Computed values

r2SCAN gives CaLa2MgFe (space group P4/mmm) a plasma frequency of 1.77 eV, a rms Fermi velocity of 2.60 ×10⁵ m/s, a resistivity times mean free path of 44.3 ×10⁻¹⁶ Ω m², a lowest plasma frequency of 1.42 eV, a highest plasma frequency of 1.92 eV and a resistivity times mean free path along best axis of 38.9 ×10⁻¹⁶ Ω m².
r2SCAN predicts that La3AuGa3 intermetallic (space group C2/m) has a plasma frequency of 1.86 eV, a rms Fermi velocity of 2.47 ×10⁵ m/s, a resistivity times mean free path of 39.1 ×10⁻¹⁶ Ω m², a lowest plasma frequency of 1.39 eV, a highest plasma frequency of 2.11 eV and a resistivity times mean free path along best axis of 29.7 ×10⁻¹⁶ Ω m².
r2SCAN gives WNi2Rh3 intermetallic (space group Cmmm) a plasma frequency of 4.64 eV, a rms Fermi velocity of 3.70 ×10⁵ m/s, a resistivity times mean free path of 9.19 ×10⁻¹⁶ Ω m², a lowest plasma frequency of 4.08 eV, a highest plasma frequency of 5.19 eV and a resistivity times mean free path along best axis of 7.59 ×10⁻¹⁶ Ω m².
r2SCAN gives Ba3Mg3In8 intermetallic (space group Immm) a plasma frequency of 3.06 eV, a rms Fermi velocity of 5.87 ×10⁵ m/s, a resistivity times mean free path of 33.1 ×10⁻¹⁶ Ω m², a lowest plasma frequency of 2.46 eV, a highest plasma frequency of 3.56 eV and a resistivity times mean free path along best axis of 27.5 ×10⁻¹⁶ Ω m².